Calculated properties

Within AM05, the neutral V_Pt defect in ZrPtSi [Pnma] (24-atom host supercell, chemical potentials taken from the elemental phases) (remark: doubtful: it includes the strain energy of another functional's geometry) is found to have a defect formation energy of 3.50 eV. A sheet of 1T-SnSe2 [P-3m1] (5 layers) was studied in r²SCAN, where its ionisation energy equals 6.13 eV. Within DFT-LDA, a sheet of B2O3 [R-3c] (3 layers) is found to have an ionisation energy of 7.44 eV. Within GGA-PBE, the (001) surface of MnP-type MoAs [Pnma] (6.4 Å film) is found to have a calculated band gap of 0.00 eV. Within r²SCAN, the TaWMoP3(010) surface [Amm2] (8.1 Å slab) is found to have an average DOS within approximately ±0.2 eV of the Fermi level of 0.692 states/eV per atom. Within r²SCAN, the RuNiAl3(100) surface [I4mm] (6.1 Å slab) is found to have an average DOS within approximately ±0.2 eV of the Fermi level of 0.459 states/eV per atom. The neutral Ru_Ir defect in RuIr [P4/mmm] (ruthenium-rich, 32 atoms/cell) was studied in GGA-PBE, where its defect formation energy equals 0.10 eV. Fe2P-type MnFeP was studied in r²SCAN, where its atomic volume equals 11.5 Å³/atom. The (110) surface of CrB4 [Immm] (4.9 Å film) was studied in GGA-PBEsol (remark: doubtful), where its average nearest-neighbour interatomic distance equals 1.749 Å, its film thickness t from the outermost nuclear positions equals 3.117 Å and its smallest interatomic separation equals 1.644 Å. the ordered In0.5Ga0.5N(110) surface [I-42d] (6.8 Å slab) was studied in GGA-PBEsol (remark: doubtful: it includes the strain energy of another functional's geometry), where its specific surface energy equals 1.63 J/m². Within GGA-PBEsol, the ordered Hf0.5Zr0.5N(010) surface [C2/m] (4.8 Å slab) is found to have a specific surface energy of 3.07 J/m². GeSb2STe3 [R3m] was studied in rev-vdW-DF2, where its cell parameter a equals 4.184 Å, its unit-cell edge length c equals 40.41 Å, its mass density equals 5.945 g/cm^3, its average nearest-neighbour interatomic distance equals 2.917 Å and its mean layer spacing equals 13.47 Å.